Simulation summary

[r²SCAN on HSE06 geometries] wurtzite GaN in P63mc, Al on Ga's site next to Cd on Ga's site, charge 0, spin 1/2, about Cs symmetry, nucleus: Cd with 4 N at 2.14 to 2.26 Å, part of the defect, 2.26 Å from the atom with the most spin (remark: the isotropic part lacks core polarization): isotropic ¹¹¹Cd hyperfine coupling a = 262 MHz, axial ¹¹¹Cd hyperfine coupling b (A∥ = a + 2b) = -33.9 MHz